Calculated properties

Zn substituting for Zr in amorphous Zr$_{41}$Si$_{11}$N$_{48}$, avg. over sites; r2SCAN (remark: not checked against measurements; a learned potential made the glass; other atoms move most in some hops; some hops don't start from their lowest state; only 2 sites gave a value; sites were chosen for an easy hop of the host's atom); barrier to hop into a neighbouring Zr vacancy: 0.49 eV